Computed values

CHGNet 0.3.0 (machine-learned potential) predicts that the (101) surface of CsCo2S2 in I4/mmm (10.7 Å film) has a surface energy γ of 0.20 J/m2.